HSE06 gives neutral Va_{Re} in a sheet of ZrReS4 (supercell size: 36 atoms, reference: pure elements) (remark: doubtful: it includes the strain energy of another functional's geometry) a defect formation enthalpy ΔHf of 4.01 eV.
SOGGA11 gives neutral Va_{Cu} (site 2 of 2) in YCu6Ga6 [C2/m] (supercell size: 26 atoms, reference: pure elements) (remark: doubtful: it includes the strain energy of another functional's geometry) a defect formation enthalpy ΔHf of 0.25 eV.
vdW-DF-cx gives a neutral O vacancy (site 2 of 3) in BaO6Br2 [C2/c] (36-atom cell, from the pure elements) (remark: doubtful: it includes the strain energy of another functional's geometry) a defect formation enthalpy ΔHf of 0.71 eV.
WC gives neutral Sn_{Cd} in PbCdSn2Se4 [P2/m] (supercell size: 32 atoms, reference: pure elements) (remark: doubtful: it includes the strain energy of another functional's geometry) a defect formation enthalpy ΔHf of -0.08 eV.
rev-vdW-DF2 gives neutral Va_{Ni} (4-fold site) in Ni2HfGe2 [P4/nmm] (supercell size: 40 atoms, reference: pure elements) (remark: doubtful: it includes the strain energy of another functional's geometry) a defect formation enthalpy ΔHf of 0.83 eV.
SevenNet-l3i5 (machine-learned potential) gives neutral H_{i} in HgFeC4N4S4 [I-4] (supercell size: 28 atoms, reference: pure elements) a defect formation enthalpy ΔHf of 0.63 eV.
HSE06 predicts that neutral Ca_{As} in Ca3AsP2 [P-62m] (supercell size: 36 atoms, reference: pure elements) (remark: doubtful: it includes the strain energy of another functional's geometry) has a defect formation enthalpy ΔHf of 4.82 eV.
HSE06 predicts that neutral Va_{Cu} in BaCuPS4 [I-4] (supercell size: 28 atoms, reference: pure elements) (remark: doubtful: it includes the strain energy of another functional's geometry) has a defect formation enthalpy ΔHf of 0.94 eV.
MS1 predicts that a neutral Si vacancy (site 2 of 3) in La2Pt3AgSi4 [P-4m2] (40-atom cell, from the pure elements) (remark: doubtful: it includes the strain energy of another functional's geometry) has a defect formation enthalpy ΔHf of 2.08 eV.
PET-MAD-S 1.6 (machine-learned potential) predicts that neutral Va_{Pd} (site 1 of 4) in Pd7In3 [C2/m] (Pd-rich environment, 30 atoms per supercell) has a defect formation enthalpy ΔHf of 1.32 eV.
OFR2 predicts that neutral B_{i} in AgZn5 [P-62m] (Zn-rich environment, 36 atoms per supercell) (remark: doubtful: it includes the strain energy of another functional's geometry) has a defect formation enthalpy ΔHf of 2.62 eV.
MACE-MPA-0 (machine-learned potential) gives neutral Va_{Al} (site 2 of 3) in Cu2GaAl3 [P-4m2] (supercell size: 48 atoms, reference: pure elements) a defect formation enthalpy ΔHf of 1.70 eV.
r²SCAN gives neutral Va_{Ag} (site 5 of 5) in Ag12Zn3Al [P4/mmm] (supercell size: 32 atoms, reference: pure elements) a defect formation enthalpy ΔHf of 0.67 eV.
mBEEF gives neutral Va_{Ag} in Sr2Ag2ZrS5 [C2/m] (supercell size: 30 atoms, reference: pure elements) a defect formation enthalpy ΔHf of 0.75 eV.
PBEsol predicts that a neutral Te vacancy (next to 3 Hf) in a sheet of Hf2TiTe6 (27-atom cell, from the pure elements) has a defect formation enthalpy ΔHf of 2.60 eV.
r2SCAN+SOC gives a neutral Ir vacancy (next to 12 Ir) in Ir7Zn [Fm-3m] (32-atom cell, Zn-rich) (remark: doubtful) a defect formation enthalpy ΔHf of 2.66 eV.